DFT-r2SCAN run on Sc2SiSb (space group Cmcm) finished: colour CIELAB (L*) = 74, colour CIELAB (a*) = -3, colour CIELAB (b*) = 3, colour CIELAB (C*) = 4